AMSET without the carriers' screening of phonons (r²SCAN's bands fitted to HSE06's, with spin-orbit coupling) gives rhombohedral ZrGeO3 in R-3, No. 148 a 1/τ_POP (holes, pure crystal, 600 K) of 237.7 per ps.

r²SCAN predicts that rhombohedral As2Te2Se in R-3m, No. 166 (temperature: 600, carriers: holes, doping: 19) has a 1/τ_POP (holes, pure crystal, 600 K) of 86.4 per ps, a hole deformation potential Ξh of 2.8 eV and an ε∞ used in AMSET of 32.9.

AMSET without the carriers' screening of phonons (r²SCAN's bands fitted to HSE06's, with spin-orbit coupling) gives In4Se3S in Cm (temperature: 600, bands: hse06, carriers: holes, doping: 19) a 1/τ_POP (holes, pure crystal, 600 K) of 124.2 per ps and a Seebeck coefficient calculated with AMSET at 600 K and a hole concentration of 10¹⁹ cm⁻³ of 336 μV K⁻¹.

AMSET without the carriers' screening of phonons (r²SCAN's bands fitted to HSE06's, with spin-orbit coupling) predicts that trigonal Bi4MgTe7 in P-3m1, No. 164 has a 1/τ_POP (holes, pure crystal, 600 K) of 99.6 per ps.